Simulation summary

compound	symmetry	theory	remark	electron effective mass [m_e]
CsYIn2Br6	R3	r2SCAN+SOC	-	1.29
Hf3TiRh4Bi4	#215	DFT (r2SCAN)	-	0.37
Ag2BiGaTe4	#82	DFT (PBEsol)	-	0.28
BaSrCdSb2	Cmc21	HISS	-	0.27
potassium metagallate (KGaO2)	#122	OFR2	-	0.38
Na2AlGaS4	#82	r2SCAN+rVV10	-	0.31
AgAlCOCl4	P-1	r2SCAN-L	doubtful	5.66
half-Heusler TiPdGe	-	vdW-DF-C09	-	1.07
Ba2SrH3O3Br3	#146	DFT-LDA	-	0.34
CsAlSi	#187	DFT (r2SCAN)	-	0.25
SnCd4S2Te3	#160	DFT (PBEsol)	doubtful: the gap is so narrow that the bands may be inverted	0.13
B2AlInPAs3	#8	DFT (r2SCAN)	doubtful	0.27
CdZn4S5	#160	r2SCAN+SOC	-	0.19
Fr2NbSeI5	#107	DFT (PBEsol)	-	0.74
Sc3VO4Br4	#42	rVV10	doubtful	4.10
Cd2HgSe2S	Cm	vdW-DF-C09	-	0.04
KNaO6At2	#146	DFT (PBEsol)	-	0.28
Ba2PtO4	Cmmm	SG4	doubtful	2.73
Sc2O2S	P-3m1	TASK	-	0.80
NaCaCoH6	F-43m	LAK	-	0.77
InAlGa2AsSb3	#6	hybrid DFT (HSE06)	doubtful: the gap is so narrow that the bands may be inverted	0.05
Li2CdI4	#12	DFT (r2SCAN)	doubtful	0.37
RaAgSF	#129	DFT (PBEsol)	-	0.26
HfZr2SiO8	P-42m	DFT (r2SCAN)	-	2.30